DFT results

When the (101) surface of Co₅Ga₄Al in P4/mmm (11.1 Å thin film) is calculated with r2SCAN meta-GGA (remark: doubtful), the surface energy is 2.09 J/m².